DFT results

Formula; Symmetry; System; Functional; Result
Ni2ZnGe; Fm-3m; spin-orbit: if heavy; phonons alone in r²SCAN, at 300 K; "intrinsic (phonon-limited) resistivity ρ at 300 K 15.09 uOhm cm; r2SCAN electron mean free path at 300 K, including any spin-orbit correction 6.3 nm"
orthorhombic SrNbO3; #74; -; r2SCAN; "shear modulus μ 76 GPa; modulus of elasticity 199 GPa"
rhombohedral LaZn3AlTi3O12; #148; -; HSE06, of the electrons alone, at long wavelengths; "optical anisotropy Δn 0.029; index of refraction (n) 2.254"
rhombohedral ZnAl3O4N; #160; temperature: 300, grain: 20; Boltzmann equation in PET-MAD, on a structure that the potential relaxed and DFT didn't; mean LTC in 20 nm grains at 300 K from Boltzmann transport calculations using a machine-learned force field 9.33 W/m·K